First-principles data

Formula, Space group, Case, Functional, Remark, ¹¹⁵In HFC tensor principal value closest to zero [MHz], Indium-115 hyperfine tensor eigenvalue with the second-largest absolute value [MHz], Largest-magnitude principal value of the ¹¹⁵In hyperfine tensor [MHz]
bixbyite In₂O₃, "Ia-3, no. 206", "N–Zn defect pair (N_O–Zn_In), charge +3, spin 1/2, on the In site with 6 O at a mean 2.19 Å, about C1 symmetry, nucleus: In with 5 O at 2.07 to 2.17 Å, 3.69 Å from the atom with the most spin", HSE, the isotropic part lacks core polarization, -5.54, -6.66, -6.98
zinc-blende InP, "F-43m, no. 216", "In-on-P antisite, charge 0, spin 1, about C3v symmetry, nucleus: In with 4 P at 2.55 to 2.56 Å, 6.48 Å from the atom with the most spin, mean of 6 alike", HSE, the isotropic part lacks core polarization, 22.5, 23.1, 34.0